First-principles data

1. Au2Ag2SnSb (R3m): SG4 heat of formation -0.01 eV per atom
2. Rb$_{2}$SrSn$_{2}$Se$_{4}$ (C2/m, no. 12): PET-MAD-S 1.6 (machine-learned potential) heat of formation -1.23 eV per atom
3. Hf$_{3}$NbAl$_{2}$ (P$\bar{3}$m1, no. 164): DFT (PBEsol) heat of formation -0.29 eV per atom
4. CaMo$_{2}$O$_{5}$ (P2$_{1}$/m, no. 11): DFT (PBEsol) heat of formation -2.08 eV per atom